Y7Ni2TeSe in #44 | PET-OMat-S (machine-learned potential) | G_VRH: 31.68 GPa | aggregate Young's modulus Y (VRH): 80.82 GPa | max. Γ phonon freq. (computed cell): 168.7 cm-1 | alloy formation enthalpy from the Imm2 parent compounds Y7Ni2Te2 and Y7Ni2Se2: -1.344 meV per atom | ν (Hill average): 0.276 | aggregate compressional wave velocity VP: 4.270 km/s
CmCl3 in #176 | r²SCAN | G_VRH: 20.93 GPa | aggregate Young's modulus Y (VRH): 53.67 GPa | elastic stiffness constant C11: 56.35 GPa | elastic stiffness constant C12: 21.23 GPa | elastic stiffness constant C13: 39.03 GPa | elastic stiffness constant C33: 77.74 GPa